formula & space group & case & functional & remark & apparent carrier density from the size of the mean Hall coefficient at 295 K [×10²² cm⁻³] & Hall mobility at 295 K per nm of mean free path [cm²/(V s)] \\
\hline
CaCu9Cd2 & P4/mbm & r2SCAN structure & HSE06 + Boltzmann transport with a constant mean free path & the same calculation in r2SCAN missed its lab check & 5.01 & 1.14 \\